Simulation summary

Within r2SCAN meta-GGA, a substrate-free layer, 1.9 nm thick, parallel to the (111) plane of Ag (elemental silver) (Fm-3m, no. 225) (thickness 8 ML, temperature 300 K, current direction [10-1]) (remark: not checked against measurements) is found to have a Sharvin conductance per unit width of 22.0 G₀/nm, a ballistic conductance per unit area of 0.900 ×10¹⁵ S/m², a (G_bal/A)/(G_bal/A)_bulk of 0.992 and a conductivity ratio σ/σ_bulk assuming equal, constant relaxation times of 0.952.
A substrate-free layer, 1.81 nm thick, parallel to the (111) plane of Pt (platinum) (Fm-3m, no. 225) (thickness 8 ML, temperature 300 K, current direction [1-21]) was studied in DFT (PBEsol) (remark: not checked against measurements), where its Sharvin conductance per unit width equals 42.3 G₀/nm, its ballistic conductance per unit area equals 1.81 ×10¹⁵ S/m², its (G_bal/A)/(G_bal/A)_bulk equals 0.837 and its conductivity ratio σ/σ_bulk assuming equal, constant relaxation times equals 0.699.
A free-standing 1.8 nm thick (111) film of RhAl (Pm-3m) (21 atomic layers, both faces Al-terminated, 300 K, current along [1-21]) was studied in RPBE on rescaled r2SCAN geometries (remark: not checked against measurements), where its Sharvin conductance per unit width equals 10.5 G₀/nm, its ballistic conductance per unit area equals 0.445 ×10¹⁵ S/m², its (G_bal/A)/(G_bal/A)_bulk equals 1.03 and its conductivity ratio σ/σ_bulk assuming equal, constant relaxation times equals 0.776.
A substrate-free layer, 0.85 nm thick, parallel to the (110) plane of IrAl (Pm-3m, no. 221) (thickness 4 ML, temperature 300 K, current direction [001]) was studied in RPBE on rescaled r2SCAN geometries (remark: not checked against measurements), where its Sharvin conductance per unit width equals 9.17 G₀/nm, its ballistic conductance per unit area equals 0.829 ×10¹⁵ S/m², its (G_bal/A)/(G_bal/A)_bulk equals 2.40 and its conductivity ratio σ/σ_bulk assuming equal, constant relaxation times equals 2.10.
Within PBEsol + non-self-consistent spin-orbit coupling on rescaled r2SCAN geometries, a substrate-free layer, 0.51 nm thick, parallel to the (10-10) plane of WC (tungsten carbide) (P-6m2, no. 187) ([1-210] transport at 300 K, 4 atomic planes, top and bottom surfaces differ, upper one terminated by C) (remark: not checked against measurements; functionals differ widely on its moments; run without spin, though it may be magnetic) is found to have a Sharvin conductance per unit width with EF shifted by -0.2 eV of 10.9 G₀/nm, a Sharvin conductance per unit width with EF shifted by -0.1 eV of 10.4 G₀/nm, a Sharvin conductance per unit width with EF shifted by +0.1 eV of 8.68 G₀/nm and a Sharvin conductance per unit width with EF shifted by +0.2 eV of 7.92 G₀/nm.
Within PBEsol + non-self-consistent spin-orbit coupling on rescaled r2SCAN geometries, a substrate-free layer, 2.22 nm thick, parallel to the (111) plane of Ir (iridium) (Fm-3m, no. 225) (thickness 10 ML, temperature 300 K, current direction [10-1]) (remark: not checked against measurements) is found to have a Sharvin conductance per unit width of 48.1 G₀/nm, a ballistic conductance per unit area of 1.68 ×10¹⁵ S/m², a (G_bal/A)/(G_bal/A)_bulk of 0.868 and a conductivity ratio σ/σ_bulk assuming equal, constant relaxation times of 0.690.
Within PBEsol on rescaled r2SCAN geometries, a substrate-free layer, 3.1 nm thick, parallel to the (111) plane of Cu (copper) (Fm-3m, no. 225) (15-atomic-layer slab, ordered N adsorption on the top side at a coverage of 9 × 10¹⁴ atoms/cm², conduction along [1-21] at 300 K) (remark: not checked against measurements) is found to have a Sharvin conductance per unit width with EF shifted by -0.2 eV of 37.0 G₀/nm, a Sharvin conductance per unit width with EF shifted by -0.1 eV of 37.2 G₀/nm, a Sharvin conductance per unit width with EF shifted by +0.1 eV of 35.5 G₀/nm and a Sharvin conductance per unit width with EF shifted by +0.2 eV of 33.4 G₀/nm.
Within DFT (PBEsol), a substrate-free layer, 1 nm thick, parallel to the (111) plane of Co (cobalt) (Fm-3m, no. 225) (thickness 5 ML, temperature 300 K, current direction [1-21]) (remark: not checked against measurements; a lower magnetic state may have been missed) is found to have a Sharvin conductance per unit width with EF shifted by -0.2 eV of 14.7 G₀/nm, a Sharvin conductance per unit width with EF shifted by -0.1 eV of 15.1 G₀/nm, a Sharvin conductance per unit width with EF shifted by +0.1 eV of 17.0 G₀/nm and a Sharvin conductance per unit width with EF shifted by +0.2 eV of 16.6 G₀/nm.
A substrate-free layer, 1.17 nm thick, parallel to the (100) plane of NbP (niobium phosphide) (I41md, no. 109) (thickness 7 ML, temperature 300 K, current direction [001]) was studied in RPBE on rescaled r2SCAN geometries (remark: not checked against measurements; functionals differ widely on its moments), where its Sharvin conductance per unit width equals 1.72 G₀/nm, its ballistic conductance per unit area equals 0.113 ×10¹⁵ S/m², its (G_bal/A)/(G_bal/A)_bulk equals 4.29, its conductivity ratio σ/σ_bulk assuming equal, constant relaxation times equals 2.13 and its majority-spin ballistic conductance fraction G_maj/(G_maj + G_min) equals 64 %.
Within RPBE on rescaled r2SCAN geometries, a substrate-free layer, 0.71 nm thick, parallel to the (111) plane of Al3Sc (scandium trialuminide) (Pm-3m, no. 221) (3-atomic-layer slab, ordered N adsorption on the top side at a coverage of 3.5 × 10¹⁴ atoms/cm², conduction along [1-21] at 300 K) (remark: not checked against measurements) is found to have a Sharvin conductance per unit width of 4.28 G₀/nm, a ballistic conductance per unit area of 0.463 ×10¹⁵ S/m², a (G_bal/A)/(G_bal/A)_bulk of 0.833, a conductivity ratio σ/σ_bulk assuming equal, constant relaxation times of 0.348 and a ballistic conductance relative to the clean film along the same crystal direction of 1.32.
Within PBEsol + non-self-consistent spin-orbit coupling on rescaled r2SCAN geometries, a free-standing 0.48 nm thick (0001) film of MoP (P-6m2) (3 atomic layers, both faces Mo-terminated, 300 K, current along [1-100]) (remark: not checked against measurements) is found to have a Sharvin conductance per unit width with EF shifted by -0.2 eV of 8.51 G₀/nm, a Sharvin conductance per unit width with EF shifted by -0.1 eV of 7.64 G₀/nm, a Sharvin conductance per unit width with EF shifted by +0.1 eV of 7.86 G₀/nm and a Sharvin conductance per unit width with EF shifted by +0.2 eV of 8.28 G₀/nm.
Within r2SCAN meta-GGA, a free-standing 2.87 nm thick (100) film of NiSi2 (Fm-3m) (21 atomic layers, both faces Si-terminated, 300 K, current along [011]) (remark: not checked against measurements) is found to have a Sharvin conductance per unit width of 22.3 G₀/nm, a ballistic conductance per unit area of 0.601 ×10¹⁵ S/m², a (G_bal/A)/(G_bal/A)_bulk of 1.09 and a conductivity ratio σ/σ_bulk assuming equal, constant relaxation times of 1.05.
Within PBEsol on rescaled r2SCAN geometries, a free-standing 0.7 nm thick (110) film of Ta (Im-3m) (3 atomic layers, 300 K, current along [001]) (remark: not checked against measurements) is found to have a Sharvin conductance per unit width of 17.1 G₀/nm, a ballistic conductance per unit area of 1.91 ×10¹⁵ S/m², a (G_bal/A)/(G_bal/A)_bulk of 1.03 and a conductivity ratio σ/σ_bulk assuming equal, constant relaxation times of 0.984.
A substrate-free layer, 0.59 nm thick, parallel to the (001) plane of NbAs (niobium arsenide) (I41md, no. 109) (asymmetric slab of 4 atomic layers, ordered F adlayer (8.3 atoms/nm²) on the Nb-terminated top surface, 300 K, transport along the lower-conductivity in-plane <100> direction) was studied in RPBE on rescaled r2SCAN geometries (remark: not checked against measurements; functionals differ widely on its moments), where its Sharvin conductance per unit width with EF shifted by -0.2 eV equals 2.60 G₀/nm, its Sharvin conductance per unit width with EF shifted by -0.1 eV equals 2.06 G₀/nm, its Sharvin conductance per unit width with EF shifted by +0.1 eV equals 2.33 G₀/nm and its Sharvin conductance per unit width with EF shifted by +0.2 eV equals 2.22 G₀/nm.
A free-standing 1.24 nm thick (100) film of Au (Fm-3m) (6 atomic layers, 300 K, current along [001]) was studied in PBEsol on rescaled r2SCAN geometries (remark: not checked against measurements), where its Sharvin conductance per unit width with EF shifted by -0.2 eV equals 12.7 G₀/nm, its Sharvin conductance per unit width with EF shifted by -0.1 eV equals 12.6 G₀/nm, its Sharvin conductance per unit width with EF shifted by +0.1 eV equals 12.8 G₀/nm and its Sharvin conductance per unit width with EF shifted by +0.2 eV equals 13.2 G₀/nm.
Within r2SCAN meta-GGA, a substrate-free layer, 1.1 nm thick, parallel to the (111) plane of TiN (titanium mononitride) (Fm-3m, no. 225) (conduction along [1-21] at 300 K, 9 layers of atoms, each face ending in titanium) (remark: not checked against measurements; magnetic here, unlike the bulk, perhaps spuriously) is found to have a Sharvin conductance per unit width with EF shifted by -0.2 eV of 8.18 G₀/nm, a Sharvin conductance per unit width with EF shifted by -0.1 eV of 8.83 G₀/nm, a Sharvin conductance per unit width with EF shifted by +0.1 eV of 9.32 G₀/nm and a Sharvin conductance per unit width with EF shifted by +0.2 eV of 10.7 G₀/nm.
Within r2SCAN meta-GGA, a substrate-free layer, 1.07 nm thick, parallel to the (001) plane of TiSi2 (titanium disilicide) (Fddd, no. 70) (a < b < c setting, 5 atomic layers thick, ordered O adlayer on the top surface at 5.1 atoms/nm², T = 300 K, transport along [1-10]) (remark: not checked against measurements) is found to have a Sharvin conductance per unit width with EF shifted by -0.2 eV of 5.45 G₀/nm, a Sharvin conductance per unit width with EF shifted by -0.1 eV of 5.54 G₀/nm, a Sharvin conductance per unit width with EF shifted by +0.1 eV of 5.61 G₀/nm and a Sharvin conductance per unit width with EF shifted by +0.2 eV of 6.15 G₀/nm.
A free-standing 0.57 nm thick (001) film of TaP (I41md) (4 atomic layers, unlike faces with the top one Ta-terminated, 300 K, current along the more conductive in-plane <100> axis) was studied in r2SCAN meta-GGA (remark: not checked against measurements; magnetic here, unlike the bulk, perhaps spuriously; functionals differ widely on its moments), where its Sharvin conductance per unit width with EF shifted by -0.2 eV equals 4.51 G₀/nm, its Sharvin conductance per unit width with EF shifted by -0.1 eV equals 3.74 G₀/nm, its Sharvin conductance per unit width with EF shifted by +0.1 eV equals 2.56 G₀/nm and its Sharvin conductance per unit width with EF shifted by +0.2 eV equals 3.29 G₀/nm.
A free-standing 0.48 nm thick (100) film of W (Im-3m) (3 atomic layers, 300 K, current along [011]) was studied in PBEsol on rescaled r2SCAN geometries (remark: not checked against measurements; functionals differ widely on its moments), where its Sharvin conductance per unit width equals 12.4 G₀/nm, its ballistic conductance per unit area equals 2.02 ×10¹⁵ S/m², its (G_bal/A)/(G_bal/A)_bulk equals 2.23, its conductivity ratio σ/σ_bulk assuming equal, constant relaxation times equals 1.30 and its majority-spin ballistic conductance fraction G_maj/(G_maj + G_min) equals 51 %.
Within RPBE on rescaled PBEsol geometries, a substrate-free layer, 3.99 nm thick, parallel to the (110) plane of CoAl (cobalt aluminide) (Pm-3m, no. 221) (thickness 20 ML, temperature 300 K, current direction [001]) (remark: not checked against measurements) is found to have a Sharvin conductance per unit width with EF shifted by -0.2 eV of 24.2 G₀/nm, a Sharvin conductance per unit width with EF shifted by -0.1 eV of 24.1 G₀/nm, a Sharvin conductance per unit width with EF shifted by +0.1 eV of 31.3 G₀/nm and a Sharvin conductance per unit width with EF shifted by +0.2 eV of 41.6 G₀/nm.
Within RPBE on rescaled r2SCAN geometries, a substrate-free layer, 0.61 nm thick, parallel to the (110) plane of NiAl (nickel monoaluminide) (Pm-3m, no. 221) (thickness 3 ML, temperature 300 K, current direction [001]) (remark: not checked against measurements) is found to have a Sharvin conductance per unit width of 9.23 G₀/nm, a ballistic conductance per unit area of 1.16 ×10¹⁵ S/m², a (G_bal/A)/(G_bal/A)_bulk of 1.20 and a conductivity ratio σ/σ_bulk assuming equal, constant relaxation times of 0.948.
A substrate-free layer, 1.84 nm thick, parallel to the (111) plane of CoSi2 (cobalt disilicide) (Fm-3m, no. 225) (18 atomic layers thick, terminated on each side by Si 0.77 Å above the next Co plane before relaxation, ordered top-side N adsorption at 8.2×10¹⁴ atoms/cm², [10-1] transport at 300 K) was studied in r2SCAN meta-GGA (remark: not checked against measurements; the adsorbed layer is unstable against desorbing as molecules), where its Sharvin conductance per unit width equals 15.5 G₀/nm, its ballistic conductance per unit area equals 0.653 ×10¹⁵ S/m², its (G_bal/A)/(G_bal/A)_bulk equals 0.818, its conductivity ratio σ/σ_bulk assuming equal, constant relaxation times equals 0.618 and its ballistic conductance relative to the clean film along the same crystal direction equals 0.799.
Within PBEsol on rescaled r2SCAN geometries, a free-standing 0.56 nm thick (100) film of PtSi (Pnma) (8 atomic layers, both faces Si-terminated and cut 0.96 Å above the next Pt layer, 300 K, current along [010]) (remark: not checked against measurements) is found to have a Sharvin conductance per unit width of 5.70 G₀/nm, a ballistic conductance per unit area of 0.790 ×10¹⁵ S/m², a (G_bal/A)/(G_bal/A)_bulk of 1.82 and a conductivity ratio σ/σ_bulk assuming equal, constant relaxation times of 1.44.
Within RPBE on rescaled r2SCAN geometries, a free-standing 0.69 nm thick (11-20) film of Os (P63/mmc) (5 atomic layers, 300 K, current along [1-100]) (remark: not checked against measurements) is found to have a Sharvin conductance per unit width with EF shifted by -0.2 eV of 6.54 G₀/nm, a Sharvin conductance per unit width with EF shifted by -0.1 eV of 7.59 G₀/nm, a Sharvin conductance per unit width with EF shifted by +0.1 eV of 8.04 G₀/nm and a Sharvin conductance per unit width with EF shifted by +0.2 eV of 7.59 G₀/nm.